Simulation summary

Crystal & Space group & Method & Remark & Energy of mixing from Bi2S2Te and Sb2S2Te in the R3m structure [meV/atom] \\
\hline
BiSb3S4Te2 & Cm & r2SCAN0 & doubtful: it includes the strain energy of another functional's geometry & -14.71 \\
monoclinic BiSbS2Te & Cm & PBEsol+D3 & doubtful: it includes the strain energy of another functional's geometry & 1.403 \\